formula & space group & theory & formation energy [eV per atom] \\
\hline
YHfN & P-6m2 & HSE06 hybrid DFT & -1.08 \\
InSbSeTe2 & C2/m & BEEF-vdW & -0.27 \\
AsSe2S3F & P1 & DFT-LDA & -0.40 \\
GeAl2O4 & Ama2 & r2SCAN+rVV10 & -2.65 \\